DFT results

Within r2SCAN+D4+SOC, the (110) surface of BiF3 in Cmcm (13.7 Å film) is found to have an ionization energy of 7.79 eV.